Simulation summary

- Br5Cs2MoO [I4mm, no. 107], S incorporated on the O sublattice (S_O), 1/4 substitution: SCAN0 calculated max. energy gap near E_F 3.135 eV, calculated gap between the highest occupied and lowest unoccupied levels 3.135 eV, net spin magnetic moment per cell 4 Bohr magnetons, largest on-site spin moment 1.174 Bohr magnetons
- SeTe3Zn4 [Cm, no. 8]: LDA harmonic mean of the directional hole effective masses 0.233 m₀
- strontium rhodium cobalt silicide (SrRhCoSi2) [I-4m2, no. 119]: PBEsol density of electronic states g(E) within roughly 0.4 eV on either side of the Fermi level 0.449 states/eV per atom
- intermetallic Pd3Bi [Pmma, no. 51]: HSE12 density of electronic states g(E) within roughly 0.4 eV on either side of the Fermi level 0.328 states/eV per atom
- rutile O2Sn [P4_2/mnm, no. 136], Mn incorporated on the Sn sublattice (Mn_Sn), 1/8 substitution: r2SCAN net spin magnetic moment per cell 3 Bohr magnetons, largest on-site spin moment 2.706 Bohr magnetons
- (110)-oriented intermetallic RhNi4Al5 surface [P4/mmm, no. 123], d_slab = 6.1 Å: r2SCAN electron work function 4.82 eV
- (11-20)-oriented FeIO6Rb surface [P312, no. 149], d_slab = 5.0 Å: vdW-DF-cx ionization energy 6.26 eV
- barium silver arsenide (BaAg4As2) [P4_2/mnm, no. 136], (001) slab, d_slab = 4.3 Å: PBEsol electron affinity (EA) 2.08 eV